DFT results

formula	symmetry	functional	result
ZnMnIrO6	P-31c	r2SCAN+U	vibrational free energy at 50 K 73 meV atom⁻¹; vibrational free energy at 100 K 72 meV atom⁻¹; vibrational free energy at 200 K 64 meV atom⁻¹; vibrational free energy at 298 K 50 meV atom⁻¹; vibrational free energy at 600 K -29 meV atom⁻¹; vibrational free energy at 1000 K -187 meV atom⁻¹
CaY2ZrO6	R3	DFT (r2SCAN)	largest ωLO among the polar modes 658 cm-1